DFT results

According to r²SCAN+rVV10, the etch step (*Ge)2(*GeH)Ge(SH) + HF(g) + H2O(g) → (*Ge)2(*GeH)GeF + H2O(g) + H2S(g) (HF replacing SH, with H2O as the proton's relay) on Ge(100)-(2×1):H,SH in which every dimer carries one SH and one H and every SH sits on the same side of the row (site Ge with starting Ge–S and Ge–Ge distances of 2.26 and 2.45, 2.46, 2.50 Å, cell 1.28 nm²) has a lower bound on the transition state's imaginary frequency of 309 cm-1.